DFT results

CdSbSe2Cl (space group No. 12) by r²SCAN+rVV10 => zz component of the Sb electric-field-gradient tensor in its principal axis system -18.0 ×10²¹ V/m², antimony electric field gradient (EFG) asymmetry parameter 0.05, magnitude of e²qQ/h at the Sb site 236 MHz, highest Sb NQR frequency 70.9 MHz, zz component of the Cl electric-field-gradient tensor in its principal axis system -7.59 ×10²¹ V/m², chlorine electric field gradient (EFG) asymmetry parameter 0.58
Sc2RuAl4Ge2 (space group No. 139) by DFT-r2SCAN => zz component of the Sc electric-field-gradient tensor in its principal axis system -1.28 ×10²¹ V/m², scandium electric field gradient (EFG) asymmetry parameter 0.00, magnitude of e²qQ/h at the Sc site 6.81 MHz, highest Sc NQR frequency 1.46 MHz, zz component of the Ru electric-field-gradient tensor in its principal axis system 1.18 ×10²¹ V/m², ruthenium electric field gradient (EFG) asymmetry parameter 0.00
CaLa2Pd4Ga2 (space group No. 12) by DFT-r2SCAN => zz component of the Ca electric-field-gradient tensor in its principal axis system -2.92 ×10²¹ V/m², calcium electric field gradient (EFG) asymmetry parameter 0.52, magnitude of e²qQ/h at the Ca site 2.88 MHz, highest Ca NQR frequency 0.601 MHz, zz component of the La electric-field-gradient tensor in its principal axis system 6.33 ×10²¹ V/m², lanthanum electric field gradient (EFG) asymmetry parameter 0.08
CsCdScF6 (space group No. 74) by DFT-r2SCAN => zz component of the Sc electric-field-gradient tensor in its principal axis system 2.14 ×10²¹ V/m², scandium electric field gradient (EFG) asymmetry parameter 0.15, magnitude of e²qQ/h at the Sc site 11.4 MHz, highest Sc NQR frequency 2.43 MHz
ordered Ta0.5Nb0.5C (space group No. 160) by DFT-r2SCAN => zz component of the Ta electric-field-gradient tensor in its principal axis system -10.3 ×10²¹ V/m², tantalum electric field gradient (EFG) asymmetry parameter 0.00, magnitude of e²qQ/h at the Ta site 791 MHz, highest Ta NQR frequency 169 MHz, zz component of the Nb electric-field-gradient tensor in its principal axis system -4.80 ×10²¹ V/m², niobium electric field gradient (EFG) asymmetry parameter 0.00
Cs2PbV2O7 (space group No. 166) by DFT-r2SCAN => zz component of the V electric-field-gradient tensor in its principal axis system 2.22 ×10²¹ V/m², vanadium electric field gradient (EFG) asymmetry parameter 0.00, magnitude of e²qQ/h at the V site 2.79 MHz, highest V NQR frequency 0.598 MHz
CaPtBi (space group No. 186) by DFT-r2SCAN => zz component of the Ca electric-field-gradient tensor in its principal axis system 1.43 ×10²¹ V/m², calcium electric field gradient (EFG) asymmetry parameter 0.00, magnitude of e²qQ/h at the Ca site 1.41 MHz, highest Ca NQR frequency 0.303 MHz, zz component of the Bi electric-field-gradient tensor in its principal axis system 27.0 ×10²¹ V/m², bismuth electric field gradient (EFG) asymmetry parameter 0.00
Sr2Pd2ZnGa (space group Ibam) by DFT-r2SCAN => zz component of the Ga electric-field-gradient tensor in its principal axis system -1.42 ×10²¹ V/m², gallium electric field gradient (EFG) asymmetry parameter 0.24, magnitude of e²qQ/h at the Ga site 5.88 MHz, highest Ga NQR frequency 2.97 MHz
Sr2InNbO6 (space group No. 12) by DFT-r2SCAN => zz component of the Sr electric-field-gradient tensor in its principal axis system -4.39 ×10²¹ V/m², strontium electric field gradient (EFG) asymmetry parameter 0.50, magnitude of e²qQ/h at the Sr site 32.3 MHz, highest Sr NQR frequency 5.28 MHz, zz component of the In electric-field-gradient tensor in its principal axis system -1.31 ×10²¹ V/m², indium electric field gradient (EFG) asymmetry parameter 0.43
Ca5Pd2Ge (space group No. 140) by DFT-r2SCAN => zz component of the Pd electric-field-gradient tensor in its principal axis system -7.51 ×10²¹ V/m², palladium electric field gradient (EFG) asymmetry parameter 0.14, magnitude of e²qQ/h at the Pd site 120 MHz, highest Pd NQR frequency 35.8 MHz, zz component of the Ge electric-field-gradient tensor in its principal axis system 1.93 ×10²¹ V/m², germanium electric field gradient (EFG) asymmetry parameter 0.00
Y2Pt8P (space group No. 38) by DFT-r2SCAN => zz component of the Y electric-field-gradient tensor in its principal axis system 4.14 ×10²¹ V/m², yttrium electric field gradient (EFG) asymmetry parameter 0.05, zz component of the P electric-field-gradient tensor in its principal axis system 4.33 ×10²¹ V/m², phosphorus electric field gradient (EFG) asymmetry parameter 0.46
Ac2NiSnO6 (space group P21/c) by r²SCAN+U => zz component of the Ni electric-field-gradient tensor in its principal axis system -0.19 ×10²¹ V/m², nickel electric field gradient (EFG) asymmetry parameter 0.52, magnitude of e²qQ/h at the Ni site 0.743 MHz, highest Ni NQR frequency 0.388 MHz, zz component of the Ac electric-field-gradient tensor in its principal axis system -23.3 ×10²¹ V/m², actinium electric field gradient (EFG) asymmetry parameter 0.25
TbTiGe (space group P4/nmm) by DFT-r2SCAN => zz component of the Ti electric-field-gradient tensor in its principal axis system -0.53 ×10²¹ V/m², titanium electric field gradient (EFG) asymmetry parameter 0.00, magnitude of e²qQ/h at the Ti site 3.14 MHz, highest Ti NQR frequency 0.672 MHz, zz component of the Ge electric-field-gradient tensor in its principal axis system 1.46 ×10²¹ V/m², germanium electric field gradient (EFG) asymmetry parameter 0.00
Ba2CaUO6 (space group No. 12) by DFT-r2SCAN => zz component of the Ba electric-field-gradient tensor in its principal axis system -6.91 ×10²¹ V/m², barium electric field gradient (EFG) asymmetry parameter 0.60, magnitude of e²qQ/h at the Ba site 39.4 MHz, highest Ba NQR frequency 20.9 MHz, zz component of the Ca electric-field-gradient tensor in its principal axis system -0.75 ×10²¹ V/m², calcium electric field gradient (EFG) asymmetry parameter 0.27
HfTi4Sn (space group No. 191) by DFT-r2SCAN => zz component of the Hf electric-field-gradient tensor in its principal axis system 6.41 ×10²¹ V/m², hafnium electric field gradient (EFG) asymmetry parameter 0.00, magnitude of e²qQ/h at the Hf site 523 MHz, highest Hf NQR frequency 112 MHz, zz component of the Ti electric-field-gradient tensor in its principal axis system 0.68 ×10²¹ V/m², titanium electric field gradient (EFG) asymmetry parameter 0.00
ZnCoF5 (space group No. 14) by r²SCAN+U => zz component of the Zn electric-field-gradient tensor in its principal axis system -5.25 ×10²¹ V/m², zinc electric field gradient (EFG) asymmetry parameter 0.71, magnitude of e²qQ/h at the Zn site 15.5 MHz, highest Zn NQR frequency 4.30 MHz, zz component of the Co electric-field-gradient tensor in its principal axis system 18.5 ×10²¹ V/m², cobalt electric field gradient (EFG) asymmetry parameter 0.17
K3Ti2NbO8 (space group No. 164) by DFT-r2SCAN => zz component of the Ti electric-field-gradient tensor in its principal axis system -4.73 ×10²¹ V/m², titanium electric field gradient (EFG) asymmetry parameter 0.00, magnitude of e²qQ/h at the Ti site 28.2 MHz, highest Ti NQR frequency 6.05 MHz, zz component of the Nb electric-field-gradient tensor in its principal axis system -1.19 ×10²¹ V/m², niobium electric field gradient (EFG) asymmetry parameter 0.00
Mg3MnCo2 (space group No. 227) by DFT-r2SCAN => zz component of the Mg electric-field-gradient tensor in its principal axis system -1.45 ×10²¹ V/m², magnesium electric field gradient (EFG) asymmetry parameter 0.95, magnitude of e²qQ/h at the Mg site 7.00 MHz, highest Mg NQR frequency 1.87 MHz, zz component of the Mn electric-field-gradient tensor in its principal axis system -3.69 ×10²¹ V/m², manganese electric field gradient (EFG) asymmetry parameter 0.03
Au4InSn2Bi (space group No. 139) by DFT-r2SCAN => zz component of the In electric-field-gradient tensor in its principal axis system -6.91 ×10²¹ V/m², indium electric field gradient (EFG) asymmetry parameter 0.00, magnitude of e²qQ/h at the In site 129 MHz, highest In NQR frequency 21.5 MHz, zz component of the Sn electric-field-gradient tensor in its principal axis system -2.35 ×10²¹ V/m², tin electric field gradient (EFG) asymmetry parameter 0.00
Tl2PdI2Cl4 (space group C2/m) by r²SCAN+rVV10 => zz component of the Cl electric-field-gradient tensor in its principal axis system 18.4 ×10²¹ V/m², chlorine electric field gradient (EFG) asymmetry parameter 0.05, magnitude of e²qQ/h at the Cl site 36.3 MHz, highest Cl NQR frequency 18.2 MHz
C4H6FKN2O6S (space group No. 2) by r²SCAN+rVV10 => zz component of the K electric-field-gradient tensor in its principal axis system 1.38 ×10²¹ V/m², potassium electric field gradient (EFG) asymmetry parameter 0.95, magnitude of e²qQ/h at the K site 2.02 MHz, highest K NQR frequency 1.15 MHz, zz component of the S electric-field-gradient tensor in its principal axis system 1.19 ×10²¹ V/m², sulfur electric field gradient (EFG) asymmetry parameter 0.99
CoNiGa2 (space group Cmcm) by DFT-r2SCAN => zz component of the Co electric-field-gradient tensor in its principal axis system -0.27 ×10²¹ V/m², cobalt electric field gradient (EFG) asymmetry parameter 0.19, magnitude of e²qQ/h at the Co site 2.76 MHz, highest Co NQR frequency 0.590 MHz, zz component of the Ni electric-field-gradient tensor in its principal axis system -0.19 ×10²¹ V/m², nickel electric field gradient (EFG) asymmetry parameter 0.77
Mn2VTe4 (space group No. 12) by DFT-r2SCAN => zz component of the Mn electric-field-gradient tensor in its principal axis system -0.42 ×10²¹ V/m², manganese electric field gradient (EFG) asymmetry parameter 0.74, magnitude of e²qQ/h at the Mn site 3.31 MHz, highest Mn NQR frequency 0.915 MHz, zz component of the V electric-field-gradient tensor in its principal axis system 1.26 ×10²¹ V/m², vanadium electric field gradient (EFG) asymmetry parameter 0.55
KAgFe2Cl8 (space group P-3m1) by r²SCAN+U+rVV10 => zz component of the Fe electric-field-gradient tensor in its principal axis system -1.86 ×10²¹ V/m², iron electric field gradient (EFG) asymmetry parameter 0.01
InZr5S8 (space group C2/m) by DFT-r2SCAN => zz component of the In electric-field-gradient tensor in its principal axis system -5.86 ×10²¹ V/m², indium electric field gradient (EFG) asymmetry parameter 0.41, magnitude of e²qQ/h at the In site 109 MHz, highest In NQR frequency 18.0 MHz
Cu2CoSe4 (space group No. 12) by DFT-r2SCAN => zz component of the Cu electric-field-gradient tensor in its principal axis system 1.59 ×10²¹ V/m², copper electric field gradient (EFG) asymmetry parameter 0.44, magnitude of e²qQ/h at the Cu site 8.46 MHz, highest Cu NQR frequency 4.37 MHz, zz component of the Co electric-field-gradient tensor in its principal axis system 0.55 ×10²¹ V/m², cobalt electric field gradient (EFG) asymmetry parameter 0.30
K3Y3SnS8 (space group No. 166) by r²SCAN+rVV10 => zz component of the K electric-field-gradient tensor in its principal axis system -2.15 ×10²¹ V/m², potassium electric field gradient (EFG) asymmetry parameter 0.25, magnitude of e²qQ/h at the K site 3.13 MHz, highest K NQR frequency 1.58 MHz, zz component of the Y electric-field-gradient tensor in its principal axis system 3.47 ×10²¹ V/m², yttrium electric field gradient (EFG) asymmetry parameter 0.06
Cs4Au7Sn2 (space group No. 166) by DFT-r2SCAN => zz component of the Sn electric-field-gradient tensor in its principal axis system 7.71 ×10²¹ V/m², tin electric field gradient (EFG) asymmetry parameter 0.00
Na2DyBiSe4 (space group P2/m) by r²SCAN+rVV10 => zz component of the Bi electric-field-gradient tensor in its principal axis system 4.07 ×10²¹ V/m², bismuth electric field gradient (EFG) asymmetry parameter 0.19, magnitude of e²qQ/h at the Bi site 41.6 MHz, highest Bi NQR frequency 6.91 MHz
YTiO3Br (space group No. 12) by DFT-r2SCAN => zz component of the Y electric-field-gradient tensor in its principal axis system -11.4 ×10²¹ V/m², yttrium electric field gradient (EFG) asymmetry parameter 0.28, zz component of the Ti electric-field-gradient tensor in its principal axis system 3.86 ×10²¹ V/m², titanium electric field gradient (EFG) asymmetry parameter 0.78, magnitude of e²qQ/h at the Ti site 23.1 MHz, highest Ti NQR frequency 4.63 MHz
Cs2Sn(NH2)6 (space group P-3) by r²SCAN+rVV10 => zz component of the N electric-field-gradient tensor in its principal axis system -6.65 ×10²¹ V/m², nitrogen electric field gradient (EFG) asymmetry parameter 0.64, magnitude of e²qQ/h at the N site 3.29 MHz, highest N NQR frequency 2.99 MHz
Na2UTaO6 (space group P4mm) by r²SCAN+U => zz component of the Na electric-field-gradient tensor in its principal axis system -0.37 ×10²¹ V/m², sodium electric field gradient (EFG) asymmetry parameter 0.69, magnitude of e²qQ/h at the Na site 0.923 MHz, highest Na NQR frequency 0.497 MHz, zz component of the Ta electric-field-gradient tensor in its principal axis system 21.6 ×10²¹ V/m², tantalum electric field gradient (EFG) asymmetry parameter 0.00